Calculated properties

A neutral In-on-Y antisite (site 3 of 3) in Y3In3Ga2N8 (Pm) (32-atom cell) was studied in DD-r2SCANH, where its computed widest gap near the Fermi level equals 1.900 eV and its computed gap between filled and empty levels equals 1.900 eV.